DFT results

We ran GGA-PBEsol on RbAgBr2 (R-3m) (on the lattice of RbKBr2) and found that its frequency of the lowest Γ-point optical mode (negative values denote imaginary frequencies) is -45.75 cm^-1, its ε∞ (isotropic average) is 3.415 and its zero-frequency electronic refractive index (directional average) is 1.848.
We ran PET-OMAD-S+D3(BJ) (machine-learned potential) on Ga4InP3Sb2 (R3m) ((0001) biaxial strain, ε = +1.5%) and found that its frequency of the lowest Γ-point optical mode (negative values denote imaginary frequencies) is 32.52 cm^-1.
When the Mn-Co-Ga compound MnCo4Ga3 (R-3m) ((0001) biaxial strain, ε = -1.2%) is calculated with r2SCAN meta-GGA, the frequency of the lowest Γ-point optical mode (negative values denote imaginary frequencies) is 141.7 cm^-1.
We ran HSE06 hybrid DFT on the Zr-Fe-Al compound Zr2Fe2Al (Immm) and found that its frequency of the lowest Γ-point optical mode (negative values denote imaginary frequencies) is 138.2 cm^-1.
When InAl4P3As2 (R3m) (at 4.5 GPa) is calculated with r2SCAN meta-GGA, the frequency of the lowest Γ-point optical mode (negative values denote imaginary frequencies) is 46.98 cm^-1, the ε∞ (isotropic average) is 7.954, the zero-frequency electronic refractive index (directional average) is 2.820 and the birefringence (ne − no) is 0.024.
When the Hf-Pt-Pd compound HfPtPd2 (P4/mmm) is calculated with MACE-MPA-0 (machine-learned potential), the frequency of the lowest Γ-point optical mode (negative values denote imaginary frequencies) is 112.5 cm^-1.
We ran HISS+SOC on Zn3CdS4 (Amm2) and found that its frequency of the lowest Γ-point optical mode (negative values denote imaginary frequencies) is 31.68 cm^-1.
We ran SevenNet-l3i5 (machine-learned potential) on Ta4WN5 (P-6m2) and found that its frequency of the lowest Γ-point optical mode (negative values denote imaginary frequencies) is 63.08 cm^-1.